* Mg3PdGa (Pmmn): DFT (PBEsol) atomic volume 18.7 Å³ per atom
* Y8CSe3S4 (R-3m), S_Se^×, supercell of 32 atoms: MS-B86bl N(E) within ~0.4 eV of EF 0.339 states/eV per atom
* Hg2CdS3 (C2), Zn_Hg, 1 in every 8 substituted: vdW-DF-C09 (remark: doubtful: it includes the strain energy of another functional's geometry) ΔE_sub -0.62 eV
* AgAlTe2 (I-42d), Ru substituting for Ag, 10% Ru: PBEsol+SOC total magnetic moment per cell 2.988 Bohr magnetons, largest local spin magnetic moment μ_spin 1.854 Bohr magnetons, largest absolute orbital contribution to an atom's magnetic moment 0.200 Bohr magnetons
* Al6GaN7 (Imm2): r2SCAN+SOC computed widest DOS gap near the Fermi level EF 3.696 eV, computed HOMO-LUMO gap 3.696 eV
* Co2Fe3Mn6Ge (Cmmm): PET-OMat-S (machine-learned potential) heat of formation -0.03 eV/atom
* LaB2C (R-3m), C_B^×, 48-atom simulation cell, with respect to the elemental phases: r2SCAN+SOC (remark: doubtful: it includes the strain energy of another functional's geometry) E_form 0.74 eV
* Mn2Pt5Zn (Pbam), (100) surface, 10.9 Å film: r2SCAN meta-GGA mean NN distance 2.625 Å, film thickness measured between the outermost atomic centers 10.29 Å, shortest nearest-neighbor distance 2.538 Å